DFT results

At the transition-state theory on r²SCAN+rVV10 (no better than guessing on published processes) level, the initial uptake of tricarbonyl(trimethylenemethane)ruthenium with no inhibitor on bare Ru(0001) versus aminated monoclinic HfO2(001), with 3.8 bridging NH2 and 3.8 bridging OH per nm² (P_prec = 10 Pa) (remark: this method missed its lab check on sticking probabilities; first steps on ideal surfaces, not a film's selectivity; the slab has a lower form; this approach missed its lab check on selectivity; uptake on Ru(0001) may be too high; uptake on nitrided HfO2 may be too low) shows a log10 of the uptake rate on Ru(0001) over that on nitrided HfO2 (350 °C) of 12.3.